DFT results

At the DFT-PBEsol level, InGaSn2 (P4/mmm) (remark: doubtful: the k-mesh, or the interpolation on it, may be too coarse) shows an electronic density of states near the Fermi level (within about 0.4 eV) of 0.400 states/eV per atom. According to AM05, the point defect $\mathrm{Cu_{Ag}}$ in trigonal YAgAl (P3m1) (substituted fraction x = 1/18) has an electronic density of states near the Fermi level (within about 0.4 eV) of 0.637 states/eV per atom. According to hybrid DFT (HSE06), La5Ag4Al (P4/mmm) has an electronic density of states near the Fermi level (within about 0.4 eV) of 0.769 states/eV per atom. At the DFT (r2SCAN) level, triclinic Au$_{3}$In$_{2}$Sb$_{2}$ (P-1) shows an electronic density of states near the Fermi level (within about 0.4 eV) of 0.359 states/eV per atom. At the optB88-vdW level, the point defect $\mathrm{V_{Y}}^{0}$ (next to 1 Ir and 5 Te) in orthorhombic Y$_{4}$IrTe$_{3}$ (Cmmm) (32-atom supercell) shows an electronic density of states near the Fermi level (within about 0.4 eV) of 0.580 states/eV per atom. At the hybrid DFT (HSE06) level, the point defect $\mathrm{Ba_{Sr}}$ (8-fold site) in orthorhombic Sr$_{3}$PdP$_{4}$ (Immm) (substituted fraction x = 1/12) shows an electronic density of states near the Fermi level (within about 0.4 eV) of 0.113 states/eV per atom. At the hybrid DFT (HSE06) level, the point defect $\mathrm{Sn_{Ti}}^{0}$ in tetragonal TiTaSn$_{4}$ (I4/mcm) (24-atom supercell) shows an electronic density of states near the Fermi level (within about 0.4 eV) of 0.429 states/eV per atom. At the DFT (r2SCAN) level, hexagonal Ba$_{5}$Zn$_{3}$Cd$_{3}$ (P-6m2) shows an electronic density of states near the Fermi level (within about 0.4 eV) of 0.866 states/eV per atom and a mixing energy relative to Ba$_{5}$Zn$_{6}$ and Ba$_{5}$Cd$_{6}$ in the P-6m2 structure of -7.187 meV atom⁻¹. According to GFN1-xTB (tight binding), P substituting for C (site 1 of 6) in Ge7Si3C6 (Cm) (16.7% P) has an electronic density of states near the Fermi level (within about 0.4 eV) of 0.206 states/eV per atom. At the GFN1-xTB (tight binding) level, 2H-NbSe$_{2}$ (remark: doubtful: the average over energy may be far from the value at the Fermi level itself, and can even change the other way) shows an electronic density of states near the Fermi level (within about 0.4 eV) of 1.135 states/eV per atom. According to DFT (r2SCAN), the point defect $\mathrm{Cu_{As}}^{0}$ in tetragonal CaCu$_{6}$As$_{2}$ (P4/mmm) (36-atom supercell) has an electronic density of states near the Fermi level (within about 0.4 eV) of 0.300 states/eV per atom. According to hybrid DFT (HSE06), Na substituting for Ca (8-fold site) in Ca3Ir2Si4 (C2/m) (1 in 9) has an electronic density of states near the Fermi level (within about 0.4 eV) of 0.309 states/eV per atom. At the DFT (LDA) level, a neutral B interstitial in VB3 (R-3m) (32-atom cell) shows an electronic density of states near the Fermi level (within about 0.4 eV) of 0.227 states/eV per atom. At the MS0 level, the point defect $\mathrm{Hf_{Zr}}$ in tetragonal Zr$_{2}$PbO$_{2}$ (I4/mmm) (with 10% hafnium) shows an electronic density of states near the Fermi level (within about 0.4 eV) of 0.419 states/eV per atom. According to hybrid DFT (HSE06), the point defect $\mathrm{In_{Sn}}$ in orthorhombic Ni$_{2}$SnAs (Pmmn) (substituted fraction x = 1/8) has an electronic density of states near the Fermi level (within about 0.4 eV) of 0.338 states/eV per atom. According to OFR2, the point defect $\mathrm{V_{Mo}}^{0}$ (site 4 of 7) in orthorhombic WMo$_{7}$N$_{4}$ (Pmm2) (24-atom supercell) has an electronic density of states near the Fermi level (within about 0.4 eV) of 0.565 states/eV per atom. According to DFT (r2SCAN), ZrAl3 (C2/m) has an electronic density of states near the Fermi level (within about 0.4 eV) of 0.245 states/eV per atom. According to DFT (r2SCAN), LaNiO3 (Imma) has an electronic density of states near the Fermi level (within about 0.4 eV) of 0.118 states/eV per atom, a spin polarisation near the Fermi level of 92.73 % and a maximum spin magnetic moment on a single atom of 1.008 μB. According to AM05, tetragonal Cr$_{2}$Pd$_{9}$Sb (P4/mmm) has an electronic density of states near the Fermi level (within about 0.4 eV) of 1.021 states/eV per atom, a spin polarisation near the Fermi level of 48.50 % and a maximum spin magnetic moment on a single atom of 2.964 μB. At the hybrid DFT (HSE06) level, the point defect $\mathrm{Au_{Al}}$ (site 2 of 2) in D022 VAl$_{3}$ (I4/mmm) (substituted fraction x = 1/27) shows an electronic density of states near the Fermi level (within about 0.4 eV) of 0.287 states/eV per atom. At the hybrid DFT (HSE06) level, hexagonal SrRh$_{4}$Ga$_{6}$ (P-6m2) shows an electronic density of states near the Fermi level (within about 0.4 eV) of 0.341 states/eV per atom. At the vdW-DF-cx level, the point defect $\mathrm{W_{Ta}}$ in monoclinic Ta$_{2}$PdS$_{6}$ (C2/m) (substituted fraction x = 1/6) shows an electronic density of states near the Fermi level (within about 0.4 eV) of 0.174 states/eV per atom. According to r2SCAN+D3(BJ), the point defect $\mathrm{Sb_{Te}}$ (site 1 of 3) in trigonal Hf$_{2}$TiSe$_{3}$Te$_{3}$ (P3m1) (substituted fraction x = 1/12) has an electronic density of states near the Fermi level (within about 0.4 eV) of 0.246 states/eV per atom. According to DFT (r2SCAN), Cu substituting for Rh in TiRh3 (Pm-3m) (1 in 24) has an electronic density of states near the Fermi level (within about 0.4 eV) of 0.816 states/eV per atom. According to r2SCAN-L, hexagonal SrMgCu$_{2}$ (P6$_{3}$/mmc) has an electronic density of states near the Fermi level (within about 0.4 eV) of 0.467 states/eV per atom. At the BEEF-vdW level, the point defect $\mathrm{C_{i}}^{0}$ in cubic Ti$_{6}$PtIn (Pm-3) (32-atom supercell) shows an electronic density of states near the Fermi level (within about 0.4 eV) of 1.168 states/eV per atom. At the DFT-PBEsol level, monoclinic Y$_{2}$Nb$_{16}$C$_{9}$ (C2/m) (intermediate defect pair) shows an electronic density of states near the Fermi level (within about 0.4 eV) of 0.634 states/eV per atom. According to N12, tetragonal Nb$_{8}$Pd (I4/mmm) has an electronic density of states near the Fermi level (within about 0.4 eV) of 0.973 states/eV per atom. At the DFT-PBEsol level, a neutral V vacancy in VNi6Si (P4/mmm) (32-atom cell) shows an electronic density of states near the Fermi level (within about 0.4 eV) of 0.798 states/eV per atom. According to DFT-PBEsol, monoclinic PbSn$_{2}$HgTe$_{4}$ (P2/m) has an electronic density of states near the Fermi level (within about 0.4 eV) of 0.355 states/eV per atom, a Voigt–Reuss–Hill shear modulus of 14.07 GPa, an E$_{Hill}$ of 38.41 GPa and a VRH Poisson's ratio of 0.365. At the DFT-PBEsol level, the point defect $\mathrm{O_{i}}^{0}$ in hexagonal TiNbWN$_{3}$ (P-6) (36-atom supercell) shows an electronic density of states near the Fermi level (within about 0.4 eV) of 0.117 states/eV per atom. At the r2SCAN+SOC level, the point defect $\mathrm{La_{W}}$ in cubic WAl$_{12}$ (Im-3) (substituted fraction x = 1/4) shows an electronic density of states near the Fermi level (within about 0.4 eV) of 0.390 states/eV per atom.